{"formula": "(101) surface of α-cristobalite SiO2 with 4.9 Q³ silanols/nm²", "case": "band of the bend of OH bonded to Mg and Si (the higher in wavenumber of 2 such; one mode per cell) at the reacting site after the step Mg-O-H* + HfCl4 → Mg-O-HfCl3* + HCl (earlier: MgCp2 binds at O-H and loses Cp as CpH, then H2O replaces the grafted group's Cp with OH, releasing CpH), 1.6 nm² supercell", "xc": "PBEsol", "remark": "such values missed their lab check in r2SCAN+rVV10; the product may have lower forms", "harmonic wavenumber [cm-1]": 1058}